{"compound": "Ca3Pd2", "space_group": "R-3", "system": "Hf substituting for Ca (14-fold site), 1 in 18", "method": "PBEsol", "substitution energy [eV]": 0.2}
{"compound": "Co6MoTi", "space_group": "#123", "system": "Al_Co (next to 8 Co, 2 Mo and 2 Ti), 1 out of 24", "method": "r2SCAN", "remark": "doubtful: the reference from which the result counts may be unsound", "substitution energy [eV]": -0.7}